DFT results

Sc₂Ni₂Sn (100) surface (P4/mbm, tetragonal), 7.0 Å thick film; r²SCAN (remark: doubtful: it includes the strain energy of another functional's geometry); surface energy 1.56 J/m2
Heusler ScCu2In (Fm-3m), (110) surface, 4.5 Å film; PBE; D(E) averaged from about 0.2 eV below to about 0.2 eV above EF 0.667 states/eV per atom
columbite-type SnO₂ (001) surface, 10.5 Å thick film; MACE-MPA-0 (machine-learned potential); surface energy 1.39 J/m2
Nb₂MoCN₂ (P6̄m2, hexagonal); PBE; volume per atom 10.8 Å³/atom
In4Al3GaSb8 (I-4m2); PET-MAD-S 1.6+D3(BJ) (machine-learned potential); compression modulus 47 GPa
Na₄Li₂MnCl₈ (I4/mmm, tetragonal), neutral missing Na atom, pure-element reservoirs, 30-atom supercell; PBE; formation enthalpy 3.17 eV
rock-salt ScN (001) surface (Fm3̄m, cubic), 4.5 Å thick film; LDA (VWN); calculated direct band gap 0.347 eV [lab value: bulk ScN (rock-salt, Fm-3m): smallest direct gap 2.1 eV]
InLiO (P4/mmm), (110) surface, 6.4 Å film; PBE; D(E) averaged from about 0.2 eV below to about 0.2 eV above EF 0.187 states/eV per atom